Computed values

Formula  Space group  System  Theory  Remark  Energy of formation [eV per atom]
FeMn₂Ni₄Pt  Amm2  -  PET-OMat-S (machine-learned potential)  -  -0.12
As₂Au₃K₃  R-3m  -  PBEsol+D3  -  -0.34
Bi2OS2  C2/m  sheet, 1 layer  r2SCAN+rVV10  doubtful: it includes the strain energy of another functional's geometry  -0.66
MoTa₂  I4/mmm  -  DFT-LDA  doubtful: it includes the strain energy of another functional's geometry  -0.13
Ta₄W₅  I4/mmm  -  BEEF-vdW  doubtful: it includes the strain energy of another functional's geometry  -0.06
MgPdSr  Pnma  -  PET-MAD-S 1.6 (machine-learned potential)  -  -0.56
Au₃O₄  P2₁/c  -  hybrid DFT (HSE06)  doubtful: it includes the strain energy of another functional's geometry  0.17
Al₃C₃Ga  Pm  -  PBEsol+D3(BJ)  doubtful: it includes the strain energy of another functional's geometry  0.08
BiGa₂Sn₂  P4/mbm  -  hybrid DFT (HSE06)  doubtful: it includes the strain energy of another functional's geometry  0.13
BiSb₅SeTe₈  Cm  free-standing 2D crystal, 1L nanosheet  DFT-LDA  doubtful: it includes the strain energy of another functional's geometry  -0.08
Cd₂Mg₂Se₃Te  C2  -  LDA+SOC  doubtful: it includes the strain energy of another functional's geometry  -0.79
HgAuCu4Sb2S8  Amm2  -  DFT (PBEsol)  -  -0.18
AgPt₄Zn₅  P4/mmm  -  PET-OMAD-S (machine-learned potential)  -  -0.47
ordered Hf₂.₇₅Ti₀.₂₅N₄  Pm  -  hybrid DFT (HSE06)  -  -1.70
H₄PdRb₂  P4₂/mnm  -  AM05  doubtful: it includes the strain energy of another functional's geometry  -0.37
Cd₂Hg₂MgSe₅  I-4m2  -  WC  -  -0.59